DFT results

Q: What does PBE0-D3(BJ) give for the gas-phase reaction SiCl2F2 → SiClF2 + Cl?
A: The reaction enthalpy ΔrH at T = 298 K is 468.2 kJ mol⁻¹ and the ΔrS(298 K, 1 bar) is 147 J/(mol K).

Task: estimate the r2SCAN-D4//ωB97X-D3(BJ) result for gas-phase silyl group transfer between SiH3N(CH3)2 and SiH4 producing CH3N(CH3)SiH2SiH3 and H2 (remark: not checked against measurements).
Answer: enthalpy change of the reaction at 298 K 10.5 kJ mol⁻¹

Task: estimate the CCSD(T)//ωB97X-D3(BJ) result for the gas-phase reaction CH3CH2OH + Si(NH2)4 → NH3 + Si(NH2)3(OCH2CH3) (second reactant: a molecular model of an amino group; surface modeled: silicon nitride) (remark: not checked against measurements).
Answer: enthalpy change of the reaction at 298 K -48.7 kJ mol⁻¹

Task: estimate the ωB97M-V//PBE0-D3(BJ) result for the gas-phase reaction Rh(acac)3 + H2O → Rh(OH)(acac)2 + Hacac (acac: acetylacetonato) (remark: not checked against measurements).
Answer: reaction enthalpy ΔHr at T = 298 K 164.0 kJ mol⁻¹, G(products) − G(reactants) at 298 K and 1 bar 141 kJ mol⁻¹, G(products) − G(reactants) at 500 K and 1 bar 124 kJ mol⁻¹ and G(products) − G(reactants) at 700 K and 1 bar 106 kJ mol⁻¹